Computed values

When a neutral Cr vacancy in HfCr2 (Fd-3m) (24-atom cell, Hf-rich) is calculated with HSE06 (remark: doubtful: it includes the strain energy of another functional's geometry), the energy of formation is 4.3 eV. We ran HSE06 on Ag_Te^{0} in Sc6AgTe2 (P-62m) (pure-element reservoirs, 27-atom supercell) (remark: doubtful: it includes the strain energy of another functional's geometry) and found that its energy of formation is 2.8 eV. When a neutral Bi vacancy in a sheet of ZnBi2F12 (30-atom cell, from the pure elements) is calculated with PBEsol, the energy of formation is 12.2 eV. When a neutral Fe vacancy in TiFe2Al (P4/mmm) (32-atom cell, from the pure elements) is calculated with r2SCAN+rVV10 (remark: doubtful: it includes the strain energy of another functional's geometry), the energy of formation is 1.1 eV. When Nb_Ta^{0} (3-fold site) in TaNbC2 (P31m) (pure-element reservoirs, 36-atom supercell) is calculated with rMS-RPBEl (remark: doubtful: it includes the strain energy of another functional's geometry), the energy of formation is -0.2 eV. When Cd_Zn^{0} (site 3 of 3) in MgCdZn3O5 (Cm) (pure-element reservoirs, 30-atom supercell) is calculated with MACE-MPA-0 (machine-learned potential), the energy of formation is 1.0 eV. When Si_Cu^{0} (next to 2 Cu and 1 Si) in Ca3Cu4Si2 (C2/m) (pure-element reservoirs, 27-atom supercell) is calculated with HSE06 (remark: doubtful: it includes the strain energy of another functional's geometry), the energy of formation is -0.8 eV. We ran r2SCAN+D3(BJ)-ATM on Cu_i^{0} in Cu2Te (C2/m) (24-atom supercell, Cu-rich conditions) (remark: doubtful: it includes the strain energy of another functional's geometry) and found that its energy of formation is 0.6 eV.